Compound & Space group & System & Method & Remark & Result \\
\hline
orthorhombic boron monosulfide & Fmm2, orthorhombic & - & GLLB-SC & - & computed minimum vertical band gap 4.372 eV \\
Ca2AgZn3 & R-3m & - & r²SCAN & - & theoretical density 5.284 g cm⁻³; mean nearest-neighbour distance 2.917 Å; lattice constant a 5.496 Å; cell parameter along the c axis 13.85 Å; avg. NN distance at the Ag site (6 neighbors) 2.800 Å \\
Bi4SeTe5 & R-3m & - & LDA & - & E_form -0.2 eV atom⁻¹ \\
cubic Hf2CuGa & Fm-3m, cubic & - & vdW-DF3-opt2 & - & average DOS within approximately ±0.2 eV of the Fermi level 0.320 states/eV per atom \\
orthorhombic Rb2TeS2 & Cmc21, orthorhombic & +1% biaxial strain in the (001) plane & r²SCAN & - & lowest zone-center optical phonon frequency (negative if imaginary) 42.26 cm^-1; ε∞ (isotropic average) 4.612; zero-frequency electronic refractive index (directional average) 2.148 \\
tetragonal ZrW3Ge2 & I4mm, tetragonal & - & PET-MAD-S 1.6 (machine-learned potential) & doubtful: it relaxed to a cell whose proportions differ from the given one's by over 8% & volume 17 Å3/atom \\
monoclinic ordered La2Ti2Si0.5Ge0.5O9 & Cm, monoclinic & - & HSE & - & average bond length from Si to its 4 closest atoms 1.623 Å; average bond length from Ge to its 4 closest atoms 1.739 Å \\
tetragonal zinc silicon nitride & I-42d, tetragonal & -1.2% biaxial strain in the (001) plane & PET-OMAD-S (machine-learned potential) & - & strain energy 2.512 meV per atom; mean in-plane normal stress in the tension-positive convention -3.325 GPa \\